r2SCAN+rVV10 gives Gd-substituted wurtzite GaN (16.7% cation-site substitution) ((0001) film at -2% biaxial strain, one quasi-random Ga40Gd8N48 cell) an effective coordination number of Ga of 4.0, a mean bond length of Ga of 1.944 Å, an effective coordination number of Gd of 4.0, a mean bond length of Gd of 2.227 Å, an effective coordination number of N of 3.7 and a mean bond length of N of 1.961 Å. a collision-limit estimate on PBE0-D3(BJ) gives the gas-phase reaction TiCp2(OH)2 → TiCp2(OH) + OH (remark: not checked against measurements) a log10 of an upper bound on the high-pressure rate constant in s⁻¹ (200 °C) of -15.2, a log10 of an upper bound on the high-pressure rate constant in s⁻¹ (300 °C) of -9.2 and a log10 of an upper bound on the high-pressure rate constant in s⁻¹ (400 °C) of -5.1. r2SCAN on r2SCAN+rVV10 geometries gives a C atom (bonded to 2 C and O, and to Ta of the surface) of intact adsorbed acetylacetone (enol) on bare, distorted (100) surface of cubic TaN (coverage 0.65 per nm²) (remark: the thin slab distorts; the surface is metastable, as it has a lower form; at best metastable, as a reacted form is lower) a Bader charge of C (ground state) of 0.11 e, a Bader charge of C (with the core hole, counting its charge) of -0.68 e and an adsorbate's gain of Bader electrons with the core hole (which overstates the charge transfer) of 0.62. r2SCAN-D4//ωB97X-D3(BJ) predicts that the formation of the Sn(OH)⁺/OH⁻ ion pair in electron collisions with free Sn(OH)2 molecules (remark: not checked against measurements) has a thermochemical threshold energy at 0 K of 9.23 eV. binary-encounter-Bethe (BEB) theory on Hartree-Fock orbitals with an ωB97M-V threshold predicts that gaseous MoSCl2 (name: dichlorosulfidomolybdenum) (remark: not checked against measurements; Hartree-Fock's electronic state may differ from DFT's) has a total electron-impact ionization cross section at 70 eV of 13.5 Å², a total electron-impact ionization cross section at 100 eV of 13.0 Å², a total electron-impact ionization cross section at 200 eV of 10.1 Å², a total electron-impact ionization cross section at 500 eV of 5.88 Å² and a total electron-impact ionization cross section at 1000 eV of 3.54 Å². HSE06 on r2SCAN geometries predicts that a Ga atom (bonded to 4 O at 1.86 to 1.87 Å) in amorphous Ga-Zn oxide (Ga:Zn = 1:1) (defect-free, quenched sample 2) (remark: such values missed their lab check; a learned potential made the glass) has a quadrupole coupling C_Q of ⁷¹Ga of -8.3 MHz. ωB97M-V/SMD//B3LYP-D4 with no outer waters gives the aqueous [Al(H2PO2)(H2O)5]²⁺ ion (octahedral, singlet, ligand bound by 1 O; ligand, in any protonation state: hypophosphite) an intrinsic atomic orbital charge on Al of 1.53 e, an intrinsic atomic orbital charge on the H2PO2 ligand of -0.56 e, a mean intrinsic atomic orbital charge per water ligand of 0.21 e and an intrinsic atomic orbital charge on the most positive H of 0.458 e. a collision-limit estimate on ωB97M(2)//PBE0-D3(BJ) predicts that the gas-phase reaction HfCp2(OEt)2 → HfCp2(OEt) + OEt (remark: not checked against measurements) has a log10 of an upper bound on the high-pressure rate constant in s⁻¹ (200 °C) of -25.8, a log10 of an upper bound on the high-pressure rate constant in s⁻¹ (300 °C) of -17.6 and a log10 of an upper bound on the high-pressure rate constant in s⁻¹ (400 °C) of -11.9. DD-PBE0 on HSE06 geometries gives a vacancy–vacancy defect pair (V_C–V_C) in β-carborundum (3C polytype, charge +1, spin 1/2, about Cs symmetry, nucleus: Si with 4 C at 1.88 to 1.92 Å, 3.1 Å from the atom with the most spin, mean of 2 alike) (remark: the isotropic part lacks core polarization) an isotropic ²⁹Si hyperfine coupling a of -8.43 MHz and an axial ²⁹Si hyperfine coupling b (A∥ = a + 2b) of -0.88 MHz. B2GP-PLYP-D3(BJ)//ωB97X-D3(BJ) predicts that the gas-phase ion-pair formation e⁻ + CF3CO → CF2CO⁺ + F⁻ + e⁻ (parent molecule: trifluoroacetyl radical) (remark: not checked against measurements) has a thermochemical threshold energy at 0 K of 9.76 eV. HSE06 hybrid DFT gives fluorine at an interstitial site in cubic diindium trioxide (charge 0, spin 1/2, about C1 symmetry, nucleus: In with 5 O at 2.11 to 2.21 Å and 1 F at 2.12 Å, 3.16 Å from the atom with the most spin) (remark: the isotropic part lacks core polarization) a principal ¹¹⁵In hyperfine value (smallest in size) of -11.6 MHz, a principal ¹¹⁵In hyperfine value (middle in size) of -12.0 MHz and a principal ¹¹⁵In hyperfine value (largest in size) of -12.5 MHz. r2SCAN meta-GGA gives vacancy-mediated migration of platinum in titanium(IV) carbide (space group Fm-3m, no. 225) (on C's site, paired with a vacancy of C) (remark: not checked against measurements; activation energies built on it missed their lab check) a migration barrier (in all three dimensions) of 2.82 eV and a top of the highest hop in which the guest moves (above the lowest guest-vacancy pair) of 0.80 eV. DD-PBE0 on HSE06 geometries predicts that a hafnium–hydrogen defect pair (Hf_Si–H_i) in α-quartz silicon(IV) oxide (charge 0, spin 1/2, about C1 symmetry, nucleus: O with 2 Si at 1.61 Å, 2.53 Å from the atom with the most spin) (remark: this charge is never the stable one) has an isotropic ¹⁷O hyperfine coupling a of -4.68 MHz, an axial ¹⁷O hyperfine coupling b (A∥ = a + 2b) of -2.81 MHz, a quadrupole coupling eQVzz/h of ¹⁷O of -5.57 MHz and a net spin on the atom (in its Voronoi cell) of 0.013 electrons. binary-encounter-Bethe (BEB) theory on Hartree-Fock orbitals with an ωB97M-V threshold predicts that gaseous Rh(EtCp) (name: (ethylcyclopentadienyl)rhodium) (remark: not checked against measurements; Hartree-Fock's electronic state may differ from DFT's) has a total electron-impact ionization cross section at 8 eV of 0.390 Å², a total electron-impact ionization cross section at 10 eV of 1.27 Å², a total electron-impact ionization cross section at 12 eV of 2.45 Å², a total electron-impact ionization cross section at 15 eV of 4.76 Å², a total electron-impact ionization cross section at 20 eV of 9.41 Å² and a total electron-impact ionization cross section at 30 eV of 16.1 Å². r2SCAN+rVV10 predicts that polar orthorhombic (Pca21) HfO2 with B on 12.5% of the cation sites and compensating vacancies on 3.12% of the O sites (stress-free, one quasi-random Hf28B4O62 cell, uniform polarization reversal with oxygen crossing the cation planes, through Pbcm) has a mean travel of the anions relative to the cations of 0.839 Å and an effective charge of an anion over its travel of -2.02 e. scalar-relativistic PBE0 predicts that an isolated pair of neutral P and Cd atoms (lowest electronic state found, head-on collision, by centre-of-mass energy) (remark: not checked against measurements) has a distance of closest approach (at 1000 eV) of 0.551 Å and a distance of closest approach (at 3000 eV) of 0.3747 Å. ωB97X-D3(BJ) predicts that gaseous Sb(SiMe3)3⁺ (doublet, cation of: tris(trimethylsilyl)antimony) has a Sb-Si distance (center to ligand) of 2.547 Å and a Si-Sb-Si angle of 114 degrees. CCSD(T)//ωB97X-D3(BJ) gives the gas-phase dissociative electron attachment e⁻ + AlCl3(NHMe2) → AlCl2(NHMe2)⁻ + Cl (remark: not checked against measurements) a thermochemical threshold energy at 0 K of 4.09 eV. harmonic transition-state theory on rev-vdW-DF2 predicts that the reaction CH2OH* → CH2* + OH* on W(110) (remark: this method missed its lab check on barriers) has a log10 of the forward rate constant in s⁻¹ (200 °C) of 11.5, a log10 of the forward rate constant in s⁻¹ (300 °C) of 11.8, a log10 of the forward rate constant in s⁻¹ (400 °C) of 12.1 and a log10 of the backward rate constant in s⁻¹ (300 °C, per site at unit coverages) of -3.7. HSE06 (relaxed in HSE06) predicts that a substitutional fluorine impurity (F_O) in amorphous In-Ga-Zn-O of composition In:Ga:Zn = 2:1:3 (remark: a learned potential made the glass; not checked against measurements; the sites that gave a value needn't be typical) has a standard deviation over sites of the reaction energy of filling the O vacancy (from ½F2, charge +2 when empty and +1 when filled, Fermi level at the conduction band minimum) of 0.44 eV. r2SCAN meta-GGA gives tungsten nickel nitride (W3Ni2N) (space group P4_132, no. 213) (r2SCAN structure) a ballistic conductance per area (across the (001) plane) of 0.204 ×10¹⁵ S/m², a ballistic conductance per area (across the (110) plane) of 0.193 ×10¹⁵ S/m² and a ballistic conductance per area (across the (111) plane) of 0.196 ×10¹⁵ S/m². B2GP-PLYP-D3(BJ)//ωB97X-D3(BJ) predicts that the reaction CFBr2I(g) → CBr2I(g) + F(g) (remark: not checked against measurements) has a bond dissociation energy at 0 K of 4.26 eV. optB88-vdW//r2SCAN+rVV10 gives the reaction Hf(OiPr)4 → Hf(OiPr)3* + OiPr* (Hf(OiPr)4 = tetraisopropoxohafnium) on amorphous MoO3 with 4.1 × 10¹⁴ OH/cm² (model of Mo native oxide) (1.46 nm² cell) (remark: not checked against measurements; one patch of a glass that a learned potential made) a reaction energy (from the separated reactants to the adsorbed products) of -2.36 eV. ωB97M-V//ωB97X-D3(BJ) predicts that the gas-phase dissociative ionization e⁻ + Hf(NH2)2(NMe2)2 → Hf(NH2)2(NMe2) + NMe2⁺ + 2 e⁻ (remark: not checked against measurements; a ground state's spin is unsure; the ion is taken intact, though it has a lower isomer) has a thermochemical threshold energy at 0 K of 12.90 eV.